First-principles data

* Ni3Ti-type HfPd3: r2SCAN density 13.10 g/cm^3, decomposition energy ΔEd (compound minus competing phases) -121 meV/atom, cohesion energy 5.55 eV atom⁻¹, N(EF) 0.15 per eV per atom
* magnesium zinc nitride Mg3ZnN in Pm-3m, cubic: r2SCAN density 3.30 g/cm^3, decomposition energy ΔEd (compound minus competing phases) 132 meV/atom, cohesion energy 2.66 eV atom⁻¹, N(EF) 0.32 per eV per atom
* thulium nickel silicide TmNiSi2 in Cmcm, orthorhombic: anisotropic Eliashberg theory in r²SCAN anisotropic Migdal–Eliashberg critical temperature Tc (r²SCAN, SOC-corrected where applicable) 0.3 K
* Zr6C2N in C2/m, monoclinic, spin-orbit: if heavy: anisotropic Eliashberg theory in r²SCAN anisotropic Migdal–Eliashberg critical temperature Tc (r²SCAN, SOC-corrected where applicable) 3.8 K
* cesium lithium niobium telluride Cs2LiNbTe4 in Fddd, orthorhombic, (013)-oriented surface: r²SCAN+rVV10 surface energy per unit area 0.21 J m⁻²
* GeF2 in P212121, orthorhombic: HSE06 with spin-orbit coupling computed band gap 5.15 eV
* ScHf2N3 in C2/m: r²SCAN+rVV10 modulus of elasticity in shear 190 GPa, Young's modulus E 459 GPa
* perovskite PrScO3: derived from HSE06, and from the Bethe-Salpeter equation (on r²SCAN's bands, from G0W0's gap), with any spin-orbit correction first bright exciton energy with spin-orbit correction 6.23 eV